When the fcc Ir(111) / 1 atomic plane of rock-salt TiN(001) / fcc Ir(111) junction (listed from the bottom up, matched at 16:11:16 surface cells, strained by up to 2.4%, each crystal's close-packed rows turned from the last one's by 4° then 4°, the two leads aligned) is calculated with r²SCAN (remark: an idealized interface), the Q_Bader/A of the lower Ir is -2.0 e/nm², the electrons lost per unit area by the TiN (Bader analysis, negative if gained) is 4.3 e/nm² and the net Bader charge of the upper Ir normalised to interface area is -2.3 e/nm².